DFT results

a double perovskite Ca₃WO₆(112) slab was studied in DFT (r2SCAN), where its specific surface energy equals 1.18 J/m2.

The (111) surface of TiFeSb (F-43m) was studied in DFT (r2SCAN), where its specific surface energy equals 1.65 J/m2.

a TiO(NO₃)₂(310) slab (C2/c, No. 15) was studied in r²SCAN+U+rVV10, where its specific surface energy equals 0.12 J/m2.

an YPt₅Si(113) slab (P4/mmm, No. 123) was studied in DFT (r2SCAN), where its specific surface energy equals 1.82 J/m2.